DFT (PBEsol) run on Fe₄Al₃ [I4/mmm, No. 139], uniaxial [001] strain of +1.5% finished: V/N = 12.2 A^3/atom